## AgCu2Ga in F-43m
PBE results
density of states within about 0.2 eV of the Fermi level: 0.278 states/eV per atom
mean Fermi velocity: 11.81 10⁵ m/s